Simulation summary

At the rVV10 level, NbWSe2Te2 (P3m1) shows an incompressibility of 43 GPa.